| Compound | Space group | System | Method | Remark | Isotropic ⁴⁵Sc hyperfine coupling constant A_iso [MHz] | Anisotropic hyperfine constant b of ⁴⁵Sc (A∥ = a + 2b) [MHz] |
|---|---|---|---|---|---|---|
| hexagonal gallium nitride | - | fluorine interstitial defect complexed with a scandium-on-gallium substitution, charge 0, spin 1/2, about Cs symmetry, nucleus: Sc with 1 F at 1.94 Å and 4 N at 2.04 to 2.46 Å, part of the defect, 3.12 Å from the atom with the most spin | DD-PBE0 on HSE06 geometries | transition-metal guests' couplings missed their lab check; this charge is never the stable one | -7.76 | 0.70 |
| ordered Hf0.5Zr0.5O2 | No. 7 | silicon-on-hafnium substitution complexed with a scandium-on-hafnium substitution, polar orthorhombic phase, Hf and Zr in alternate (001) planes, charge 0, spin 1/2, about C1 symmetry, nucleus: Sc with 7 O at 2.04 to 2.80 Å, part of the defect, 2.8 Å from the atom with the most spin | PBEsol on HSE06 geometries | transition-metal guests' couplings missed their lab check; a lower, rearranged state exists | -2.80 | 0.61 |
| monoclinic HfO2 | P21/c | Sc on Hf's site next to interstitial H, charge -1, spin 1/2, about C1 symmetry, nucleus: Sc with 7 O at 2.10 to 2.23 Å and 1 H at 2.38 Å, part of the defect, 4.14 Å from the atom with the most spin | DD-PBE0 on HSE06 geometries | transition-metal guests' couplings missed their lab check; this charge is never the stable one | -0.44 | -0.67 |
| sapphire (aluminum oxide) | - | scandium-on-aluminum substitution, charge +1, spin 1/2, about C1 symmetry, nucleus: Sc with 6 O at 1.98 to 2.12 Å, part of the defect, 4.29 Å from the atom with the most spin | DFT-HSE06 | transition-metal guests' couplings missed their lab check | 4.70 | 1.75 |
| B1 magnesium oxide | - | magnesium vacancy defect complexed with a scandium-on-magnesium substitution, charge +2, spin 3/2, about C2v symmetry, nucleus: Sc with 6 O at 2.05 to 2.17 Å, part of the defect, 3.57 Å from the atom with the most spin | PBEsol on HSE06 geometries | transition-metal guests' couplings missed their lab check | -0.40 | 0.14 |
| 4H-SiC | P63mc | Sc on Si's site next to interstitial F, 4H polytype, charge +1, spin 1/2, on the quasi-cubic site of Si, about Cs symmetry, nucleus: Sc with 1 F at 1.88 Å, 4 C at 2.06 to 2.20 Å and 3 Si at 2.60 Å, part of the defect, 2.17 Å from the atom with the most spin | PBEsol on HSE06 geometries | transition-metal guests' couplings missed their lab check | -8.28 | 24.9 |
| wurtzite aluminum nitride | No. 186 | scandium-on-aluminum substitution complexed with a boron-on-aluminum substitution, charge -1, spin 1/2, about C1 symmetry, nucleus: Sc with 5 N at 2.08 to 2.86 Å, part of the defect and with the most spin | PBEsol on HSE06 geometries | transition-metal guests' couplings missed their lab check; the orbital term is left out, and may be large | 35.6 | 16.6 |